Crystal  Space group  Case  Method  Remark  Result  experiment
Ti5NiSb3  P63/mcm  dilute Cu solute  r2SCAN  it replaces Ni; with a chemical potential of -0.71 eV for the replaced atom  solution energy relative to the elemental solute -0.43 eV  -
GdTa0.25Nb0.75O4  C2/c, #15  randomly mixed alloy  r2SCAN  -  ΔHf -3.44 eV per atom  -
tetragonal Be1 Cd4 Se5  I-4, #82  (132) slab, top layer Se, then Cd4BeSe3, from the bulk band edges  r2SCAN+rVV10  -  ionization energy 6.05 eV  -
rhombohedral Au1 S2 Ta14  R-3, #148  neutral V_Au, in the gold-rich limit  r2SCAN  ends as Ta on Au's site beside a vacancy of Ta  formation energy before geometry optimization 4.63 eV; total magnetic moment change ΔM 0.0 μB  -
K2TeO3  P-3  K vacancy, site 1b at 0 0 0.5  r2SCAN with HSE06 band edges  further charges may be stable  trap level Et − Ev (0/-) 1.47 eV; trap depth Ec − Et (0/-) 3.29 eV  -
tetragonal Al1 Cu1 Se4 Sn1  I-4, #82  Sn_Cu  r2SCAN+rVV10 with HSE06 band edges  further charges may be stable  N_unpaired (q = +3) 0.00; N_unpaired (q = +2) 1; N_unpaired (q = +1) 0.00  -
tetragonal Ga2 Se4 Te1  I4/m, #87  Br_Se  r2SCAN+rVV10 with HSE06 band edges  -  N_unpaired (q = +1) 0.00; N_unpaired (q = 0) 1; N_unpaired (q = -1) 0.00  -
3C-SiC  F-43m  P on Si's site, in the growth that favours it most  r2SCAN with HSE06 band edges  further charges may be stable  ΔHf (EF = E_VBM + Eg/2) -0.32 eV  -
tetragonal O5 S1 Sn2  P-421c, #114  F_O, Wyckoff 8e, fractional coordinates (0.15, 0.32, 0.44), defect formation energy minimized over allowed chemical potentials  r2SCAN with HSE06 band edges  -  ΔHf (EF = E_VBM + Eg/2) 0.53 eV  -
chalcopyrite AgGaS2  I-42d  Ga on S's site  r2SCAN with HSE06 band edges  further charges may be stable  trap level Et − Ev (3+/+) 0.17 eV; trap depth Ec − Et (3+/+) 2.08 eV; trap level Et − Ev (+/0) 1.23 eV; trap depth Ec − Et (+/0) 1.02 eV; trap level Et − Ev (0/-) 1.70 eV; trap depth Ec − Et (0/-) 0.55 eV  -
monoclinic Bi1 Ca2 Ga1 O6  P21/c, #14  Tm_Ca, atomic chemical potentials pinned by the products of host decomposition  r2SCAN with HSE06 band edges  further charges may be stable  ΔHf (EF = E_VBM + Eg/2) -0.21 eV  -
cubic Mg6 O8 Zr1  Fm-3m, #225  Li_Mg  DD-RSH-CAM  further charges may be stable; The perfect crystal gains by a distortion that a defect or a carrier set off in another calculation, so it is probably unstable at 0 K, and these numbers are for the undistorted form  trap level Et − Ev (+/0) 1.49 eV; trap depth Ec − Et (+/0) 6.64 eV; trap level Et − Ev (0/-) 1.95 eV; trap depth Ec − Et (0/-) 6.17 eV  -
triclinic Hf1 O4 Zr1  P-1, #2  Hf_i  r2SCAN with HSE06 band edges  further charges may be stable  trap level Et − Ev (+/0) 4.49 eV; trap depth Ec − Et (+/0) 0.89 eV  -
orthorhombic As3 Cl1 O6 Pb2  Pnma, #62  -  r2SCAN+rVV10  -  exfoliation energy (E_exf) 27.6 meV/Å^2; E_exf per atom 50 meV atom⁻¹; monolayer IP 6.47 eV  -
tetragonal Cu4 La3 O2 P4  I4/mmm, #139  (101) slab, top layer P, then Cu and La  r2SCAN  -  electron work function 4.19 eV  -
Eu(ClO4)3  P63/m  (11-20) surface, ending in O over 2 O, half a plane of Cl2O2, 2 O, Cl, 2 O and Cl  r2SCAN  -  isotropic surface stress f (tensile positive) 0.4 N/m  -
triclinic O12 Sc2 Se4 Sr1  P-1, #2  Cl_O, Wyck. 2i, x/a = 0.15, y/b = 0.65, z/c = 0.9  r2SCAN with HSE06 band edges  -  trap level Et − Ev (+/0) 2.82 eV; trap depth Ec − Et (+/0) 2.81 eV; trap level Et − Ev (0/-) 3.17 eV; trap depth Ec − Et (0/-) 2.46 eV  -
Sr2P2S6  P21/c  F on S's site, site 4e at 0.09 0.2 0.94, in the growth that favours it most  r2SCAN with HSE06 band edges  further charges may be stable  formation energy at the VBM for charge state +1 -0.47 eV; formation energy at the VBM for charge state -1 3.48 eV  -
tetragonal B1 Cu2 In1 Se4  I-4, #82  Mg_In  r2SCAN with HSE06 band edges  -  trap level Et − Ev (0/-) 0.09 eV; trap depth Ec − Et (0/-) 1.63 eV  -
VO2  Pca21  -  r2SCAN+U  -  ΔHf -2.46 eV per atom  VO2 (monoclinic, P21/c): formation enthalpy -713.8 kJ/mol (298 K)
CsCl-type LaAg  -  (110) slab, top layer LaAg, then LaAg  r2SCAN  -  outward relaxation of surface Ag atoms relative to the slab center -0.34 Å; outward relaxation of surface La atoms relative to the slab center 0.08 Å  -
cubic SnWO4  -  (110) slab, top layer SnO, then O, from the bulk band edges  HSE06  -  ionization energy 7.10 eV  -
tetragonal Cd1 Se2 Zn1  P-4m2, #115  Se_Cd, at the defect's most favorable μ limit  r2SCAN+rVV10 with HSE06 band edges  further charges may be stable  ΔHf (EF = E_VBM + Eg/2) 1.47 eV  -
orthorhombic Al4 C1 O4  Cmc21, #36  V_Al, 8b (0.23 0.34 0.79), allowed μi giving the lowest defect E_form  r2SCAN with HSE06 band edges  further charges may be stable  formation energy at the VBM for charge state -3 18.65 eV  -